Calculated properties

We ran r2SCAN meta-GGA on K-dawsonite (potassium aluminum carbonate hydroxide) and found that its high-frequency dielectric constant is 2.40, its ionic dielectric constant ε_ion is 3.19, its refraction index is 1.55, its refractive index anisotropy (Δn) is 0.131, its below-bandgap Fresnel reflectance is 0.046 and its electronic part of the polarisability (αel) is 8.03 Å³ per formula unit. Experimentally, it has a refractive index of 1.544 (at 589 nm, greatest principal value).
When Sn2SeS3 in Cm is calculated with r²SCAN and r²SCAN+rVV10, the high-frequency dielectric constant is 7.27, the ionic dielectric constant ε_ion is 6.67, the refraction index is 2.70, the refractive index anisotropy (Δn) is 0.465, the below-bandgap Fresnel reflectance is 0.211 and the electronic part of the polarisability (αel) is 23.2 Å³ per formula unit.
We ran HSE06 hybrid DFT on Si(SeO3)2 in P2_1/c and found that its high-frequency dielectric constant is 3.15, its refraction index is 1.77, its refractive index anisotropy (Δn) is 0.108, its below-bandgap Fresnel reflectance is 0.078 and its electronic part of the polarisability (αel) is 11.8 Å³ per formula unit.
We ran r²SCAN+U and HSE06 on MnPtHfO6 in P4_2nm and found that its high-frequency dielectric constant is 6.56, its ionic dielectric constant ε_ion is 10.3, its refraction index is 2.56, its refractive index anisotropy (Δn) is 0.180, its below-bandgap Fresnel reflectance is 0.192 and its electronic part of the polarisability (αel) is 15.3 Å³ per formula unit.
When Ca2GeS3 in Immm is calculated with r2SCAN meta-GGA (remark: has imaginary modes), the high-frequency dielectric constant is 8.01, the refraction index is 2.83, the refractive index anisotropy (Δn) is 0.700, the below-bandgap Fresnel reflectance is 0.228, the electronic part of the polarisability (αel) is 22.3 Å³ per formula unit and the ωLO,max is 334 cm⁻¹.
We ran HSE06 hybrid DFT on ZnInPS in R3m and found that its high-frequency dielectric constant is 6.88, its refraction index is 2.62, its refractive index anisotropy (Δn) is 0.058, its below-bandgap Fresnel reflectance is 0.201 and its electronic part of the polarisability (αel) is 14.5 Å³ per formula unit.
When AuP2O6 in C2/c is calculated with r²SCAN and HSE06, the high-frequency dielectric constant is 2.83, the ionic dielectric constant ε_ion is 2.23, the refraction index is 1.68, the refractive index anisotropy (Δn) is 0.240, the below-bandgap Fresnel reflectance is 0.065 and the electronic part of the polarisability (αel) is 11.7 Å³ per formula unit.
When barium tetrafluorostannate in P4/nmm is calculated with HSE06 hybrid DFT, the high-frequency dielectric constant is 3.00, the refraction index is 1.73, the refractive index anisotropy (Δn) is 0.101, the below-bandgap Fresnel reflectance is 0.072 and the electronic part of the polarisability (αel) is 9.59 Å³ per formula unit.
When AgInAl4Se8 in C2 is calculated with HSE06 hybrid DFT, the high-frequency dielectric constant is 5.84, the refraction index is 2.42, the refractive index anisotropy (Δn) is 0.024, the below-bandgap Fresnel reflectance is 0.172 and the electronic part of the polarisability (αel) is 52.1 Å³ per formula unit.
When Cs2KNiF6 in I4/mmm is calculated with HSE06 hybrid DFT, the high-frequency dielectric constant is 2.36, the refraction index is 1.54, the refractive index anisotropy (Δn) is 0.020, the below-bandgap Fresnel reflectance is 0.045 and the electronic part of the polarisability (αel) is 13.2 Å³ per formula unit.
When Ba2YInSe5 in Cmc2_1 is calculated with r²SCAN and r²SCAN+rVV10, the high-frequency dielectric constant is 6.10, the ionic dielectric constant ε_ion is 6.90, the refraction index is 2.47, the refractive index anisotropy (Δn) is 0.091, the below-bandgap Fresnel reflectance is 0.179 and the electronic part of the polarisability (αel) is 40.2 Å³ per formula unit.
We ran r²SCAN and r²SCAN+rVV10 on Cs2PtCl4 in P4/mmm and found that its high-frequency dielectric constant is 2.63, its ionic dielectric constant ε_ion is 1.84, its refraction index is 1.62, its refractive index anisotropy (Δn) is 0.092, its below-bandgap Fresnel reflectance is 0.056 and its electronic part of the polarisability (αel) is 20.9 Å³ per formula unit.